| Compound | System | Functional | Remark | Result |
|---|---|---|---|---|
| Ir at the coincidence interface of Cu(111) with β-Si3N4(0001) | one solute atom per 0.50 nm², matched at 9:1 surface cells, rotated by 0°, Si3N4 strained by -0.3% and -0.3% | PBEsol | the same calculation in r2SCAN missed its lab check; an idealized interface, with no sites tried inside the Si3N4; the conductor would break within itself first; the fracture surfaces are metastable; includes a transfer of charge that parted faces wouldn't have | Rice-Wang change in cleavage work per impurity atom (negative when embrittling), impurity left on the Si3N4 side of the cleaved interface 1.43 eV |
| Cu substituting for Si at the coincidence interface of Pnma NiSi(010) with Ta-terminated WC-type TaN(0001) | one solute atom per 1.42 nm², matched at 5:19 surface cells, rotated by 7.4°, TaN strained by 3.5% and -3% | RPBE | the same calculation in r2SCAN missed its lab check; an idealized interface, with no sites tried inside the TaN; the conductor would break within itself first | Rice-Wang change in cleavage work per impurity atom (negative when embrittling), impurity left on the TaN side of the cleaved interface -0.07 eV |
| Ca-doped Σ3 (112)[1-10] symmetric tilt grain boundary in bcc Mo | one solute atom per 0.73 nm² | r2SCAN | only its sign was checked against measurements | solute-induced change in the work of separation per solute atom in the Rice-Wang model, lowest-energy site on either fracture surface (negative = embrittling) -3.97 eV; areal change in separation energy caused by the solute, for the most favorable site on either fracture surface -0.87 J/m² |
| Si substituting for Al at the coincidence interface of IrAl(110) with Ta-terminated WC-type TaN(0001) | one solute atom per 1.14 nm², matched at 9:16 surface cells, rotated by 5.9°, TaN strained by -0.4% and -4.2% | r2SCAN | this method missed its lab check; an idealized interface, with no sites tried inside the TaN; the host has moments that may be an artifact; the conductor would break within itself first | Rice-Wang change in cleavage work per impurity atom (negative when embrittling), impurity left on the IrAl side of the cleaved interface -0.26 eV; change in ideal work of separation per unit area on solute segregation, solute remaining on the IrAl surface -0.04 J/m² |
| In at the fcc Ir Σ5 (210)[001] symmetric tilt GB | one solute atom per 0.83 nm² | r2SCAN | only its sign was checked against measurements; the fracture surfaces are metastable | solute-induced change in the work of separation per solute atom in the Rice-Wang model, lowest-energy site on either fracture surface (negative = embrittling) -1.67 eV; areal change in separation energy caused by the solute, for the most favorable site on either fracture surface -0.32 J/m² |
| interstitial N at the coincidence interface of C54 TiSi2(001) with N-terminated TiN(111) | one solute atom per 1.38 nm², matched at 7:19 surface cells, rotated by 4.2°, TiN strained by -3.1% and -3.6%, with a the shortest axis and c the longest | PBEsol | the same calculation in r2SCAN missed its lab check; an idealized interface, with no sites tried inside the TiN; may depend strongly on the coverage; the conductor would break within itself first; the fracture surfaces are metastable | Rice-Wang change in cleavage work per impurity atom (negative when embrittling), impurity left on the TiN side of the cleaved interface 0.94 eV |
| Cl impurity at the Ru(0001)/Ti(0001) CSL interface | one solute atom per 1.01 nm², matched at 16:13 surface cells, rotated by 13.9°, Ti strained by 2.2% and 2.2% | RPBE | the same calculation in r2SCAN missed its lab check; an idealized interface, with no sites tried inside the Ti; a lower structure may exist; a lower, rearranged form isn't counted; the conductor would break within itself first | Rice-Wang embrittlement energy per solute atom, signed negative for embrittlers and positive for cohesion enhancers, solute ending up on the Ti fracture surface -5.65 eV |
| Ge in the Σ5 (001) twist grain boundary of FCC Rh | one solute atom per 0.72 nm² | r2SCAN | only its sign was checked against measurements | effect of solute on work of separation, per solute atom, Rice-Wang (positive = cohesion-enhancing, negative = embrittling), without solute rearrangement to other surface sites -0.43 eV; change in work of separation per unit area (solute left in its as-cleaved position) -0.10 J/m² |
| interstitial F at the coincidence interface of tetragonal MoSi2(110) with N-terminated wurtzite AlN(000-1) | one solute atom per 0.71 nm², matched at 4:9 surface cells, rotated by 0.1°, AlN strained by -2.8% and -3.1% | r2SCAN | this method missed its lab check; an idealized interface, with no sites tried inside the AlN; a lower, rearranged form isn't counted; a lower, rearranged form on a fracture surface isn't counted; the conductor would break within itself first; the fracture surfaces are metastable; includes a transfer of charge that parted faces wouldn't have | Rice-Wang change in cleavage work per impurity atom (negative when embrittling), impurity left on the AlN side of the cleaved interface 0.55 eV; change in ideal work of separation per unit area on solute segregation, solute remaining on the AlN surface 0.12 J/m² |
| bcc W Σ5 (210)[001] symmetrical tilt grain boundary with B impurity | one solute atom per 0.90 nm² | RPBE | only its sign in r2SCAN was checked against measurements; may depend strongly on the coverage; the fracture surfaces are metastable | effect of solute on work of separation, per solute atom, Rice-Wang (positive = cohesion-enhancing, negative = embrittling), without solute rearrangement to other surface sites 0.65 eV |
| Nb solute at the CSL-matched Mo(110)‖Ti(0001) interface | one solute atom per 1.05 nm², matched at 15:14 surface cells, rotated by 0.4°, Ti strained by 1.4% and -0.6% | RPBE | the same calculation in r2SCAN missed its lab check; an idealized interface, with no sites tried inside the Ti; the partner has distorted; may depend strongly on the coverage; the host has moments that may be an artifact | Rice-Wang embrittlement energy per solute atom, signed negative for embrittlers and positive for cohesion enhancers, solute ending up on the Mo fracture surface -0.27 eV |
| Mn segregated to the coincidence interface between Mo(110) and N-terminated wurtzite AlN(000-1) | one solute atom per 0.84 nm², matched at 6:5 surface cells, rotated by 19.5°, AlN strained by 1.4% and -0.6% | RPBE | the same calculation in r2SCAN missed its lab check; an idealized interface, with no sites tried inside the AlN | Rice-Wang embrittlement energy per solute atom, signed negative for embrittlers and positive for cohesion enhancers, solute ending up on the Mo fracture surface 0.07 eV |
| niobium at the (11-22)[1-100] symmetric tilt grain boundary in hcp ruthenium | one solute atom per 0.95 nm² | PBEsol | only its sign in r2SCAN was checked against measurements | solute-induced change in the work of separation per solute atom in the Rice-Wang model, lowest-energy site on either fracture surface (negative = embrittling) -0.16 eV |
| In segregated to the coincidence interface between Cu(111) and Al-terminated wurtzite AlN(0001) | one solute atom per 0.72 nm², matched at 13:9 surface cells, rotated by 13.9°, AlN strained by -2.2% and -2.2% | RPBE | the same calculation in r2SCAN missed its lab check; an idealized interface, with no sites tried inside the AlN; the conductor would break within itself first | Rice-Wang embrittlement energy per solute atom, signed negative for embrittlers and positive for cohesion enhancers, solute ending up on the Cu fracture surface -0.78 eV |
| Pd segregated to the coincidence interface between Cu(001) and TiN(001) | one solute atom per 0.83 nm², matched at 13:9 surface cells, rotated by 33.7°, TiN strained by 1.5% and 1.5% | r2SCAN | this method missed its lab check; an idealized interface, with no sites tried inside the TiN | Rice-Wang embrittlement energy per solute atom, signed negative for embrittlers and positive for cohesion enhancers, solute ending up on the Cu fracture surface 0.26 eV; Δ(2γ_int), solute on the Cu fracture surface 0.05 J/m² |
| V impurity at the coincidence-matched Cu(111)/Ta(110) (bcc) heterointerface | one solute atom per 0.78 nm², matched at 14:10 surface cells, rotated by 10.2°, Ta strained by 3.1% and -2.7% | RPBE | the same calculation in r2SCAN missed its lab check; an idealized interface, with no sites tried inside the Ta; the conductor would break within itself first | Rice-Wang embrittlement energy per solute atom, signed negative for embrittlers and positive for cohesion enhancers, solute ending up on the Ta fracture surface 0.53 eV |
| S at the Mo/TaN coincidence phase boundary, (110) plane of Mo against the Ta-terminated (0001) plane of WC-type TaN | one solute atom per 1.05 nm², matched at 15:14 surface cells, rotated by 0.4°, TaN strained by 1.4% and -0.7% | r2SCAN | this method missed its lab check; an idealized interface, with no sites tried inside the TaN; the host has moments that may be an artifact | Rice-Wang embrittlement energy per solute atom, signed negative for embrittlers and positive for cohesion enhancers, solute ending up on the Mo fracture surface -3.89 eV; Δ(2γ_int), solute on the Mo fracture surface -0.59 J/m² |
| Ni substituting for Si at the (131) twin boundary in C54 TiSi2 | one solute atom per 0.73 nm², with a the shortest axis and c the longest | PBEsol | not checked against measurements | effect of solute on work of separation, per solute atom, Rice-Wang (positive = cohesion-enhancing, negative = embrittling), without solute rearrangement to other surface sites 0.70 eV |
| boron atom occupying an interstitial hole at the (011) twin grain boundary in MnP-type NiSi | one solute atom per 0.66 nm² | RPBE | not checked against measurements | effect of solute on work of separation, per solute atom, Rice-Wang (positive = cohesion-enhancing, negative = embrittling), without solute rearrangement to other surface sites -0.77 eV |
| manganese at the coincidence-lattice interface of copper (111) with the oxygen-terminated (0001) face of α-quartz SiO2 | one solute atom per 0.66 nm², matched at 4:1 surface cells, rotated by 0°, SiO2 strained by 2.8% and 2.8% | RPBE | the same calculation in r2SCAN missed its lab check; an idealized interface, with no sites tried inside the SiO2; the fracture surfaces are metastable; may depend strongly on the coverage; the conductor would break within itself first; the bare oxygen-rich face may have a lower form | Rice-Wang embrittlement energy per solute atom, signed negative for embrittlers and positive for cohesion enhancers, solute ending up on the Cu fracture surface 0.84 eV |
| Zn at the Rh/TaN coincidence phase boundary, (111) plane of Rh against the N-terminated (0001) plane of WC-type TaN | one solute atom per 1.00 nm², matched at 16:13 surface cells, rotated by 13.9°, TaN strained by 1.5% and 1.5% | r2SCAN | this method missed its lab check; an idealized interface, with no sites tried inside the TaN; the host has moments that may be an artifact; the fracture surfaces are metastable | Rice-Wang embrittlement energy per solute atom, signed negative for embrittlers and positive for cohesion enhancers, solute ending up on the Rh fracture surface -0.13 eV; Δ(2γ_int), solute on the Rh fracture surface -0.02 J/m² |
| V at the Cu/TaN coincidence phase boundary, (111) plane of Cu against the Ta-terminated (0001) plane of WC-type TaN | one solute atom per 0.66 nm², matched at 4:3 surface cells, rotated by 30°, TaN strained by -0.6% and -0.6% | r2SCAN | this method missed its lab check; an idealized interface, with no sites tried inside the TaN; the host has moments that may be an artifact; the conductor would break within itself first | Rice-Wang embrittlement energy per solute atom, signed negative for embrittlers and positive for cohesion enhancers, solute ending up on the Cu fracture surface 0.49 eV; Δ(2γ_int), solute on the Cu fracture surface 0.12 J/m² |
| Cr at the coincidence-site interface formed by Ru(0001) and low (α) quartz SiO2(0001) with O termination | one solute atom per 0.82 nm², matched at 13:4 surface cells, rotated by 13.9°, SiO2 strained by -0.9% and -0.9% | r2SCAN | this method missed its lab check; an idealized interface, with no sites tried inside the SiO2; the fracture surfaces are metastable; the bare oxygen-rich face may have a lower form | Rice-Wang embrittlement energy per solute atom, signed negative for embrittlers and positive for cohesion enhancers, solute ending up on the Ru fracture surface 1.80 eV; Δ(2γ_int), solute on the Ru fracture surface 0.35 J/m² |
| substitutional Ru on the Si sublattice at the Σ5 (310)/[001] STGB in fluorite CoSi2 | one solute atom per 0.89 nm² | RPBE | not checked against measurements; the host has moments that may be an artifact; the fracture surfaces are metastable | solute-induced change in the work of separation per solute atom in the Rice-Wang model, lowest-energy site on either fracture surface (negative = embrittling) -0.90 eV |